Computed values

compound, symmetry, system, method, remark, result
BaAg₂SiSe₂Te₂, "C2, monoclinic", "(100) slab, thickness t = 3.7 Å", DFT-r2SCAN, -, ionization energy 5.5 eV
HfZr₂N (hafnium zirconium nitride), "Immm, orthorhombic", -, DFT-PBEsol, -, energy of formation -1.0 eV/atom
CaMg₂Bi₂ intermetallic, "Fmmm, orthorhombic", -, HSEsol, doubtful: the gap is so narrow that the bands may be crossed or inverted, calculated band gap 0.1 eV
Zr₃IrGa₅ intermetallic, "P31m, trigonal", "neutral iridium-on-zirconium antisite (IrZr), 27-atom cell, μi = μi(pure element)", DFT-HSE06, doubtful: it includes the strain energy of another functional's geometry, defect formation energy 2.4 eV
K₂TlBr₃ (potassium thallium bromide), "Immm, orthorhombic", -, DFT-PBEsol, doubtful, mean electron mass 0.65 m_e
Au₃SnBi₂ intermetallic, "Fmmm, orthorhombic", -, PET-OMAD-S (machine-learned potential), -, volume 24 Å³/atom
Sc₄Rh₂AuCu intermetallic, "R3̄m, rhombohedral", "(101̄0) slab, thickness t = 6.6 Å", DFT-r2SCAN, -, work function 3.4 eV
BaCaGa6SiGe, Amm2, -, DFT-r2SCAN, -, volume 21 Å³/atom
CdCoO₂ (cadmium cobalt oxide), "P4/mmm, tetragonal", -, HSE12s, -, largest spin moment on one atom 2.795 μB
Pt₇ZnSi₂ (platinum zinc silicide), "I4/mmm, tetragonal", "platinum-site nickel (NiPt) (11-fold site), 1 out of 21", DFT-PBEsol, doubtful: it relaxed to a cell whose proportions differ from the given one's by over 8%, density of states within about 0.4 eV of the Fermi level 0.432 states/eV per atom
Be₂CdHgTe₄ (beryllium cadmium mercury telluride), "I4̄, tetragonal", "neutral tellurium vacancy (VTe), 40 atoms/cell", MVS, -, calculated widest gap near the Fermi level 2.318 eV; calculated gap between filled and empty levels 2.318 eV
Fe₂Ga₃ intermetallic, "P3̄m1, trigonal", -, DFT-PBEsol, -, net moment 0.8 μB/atom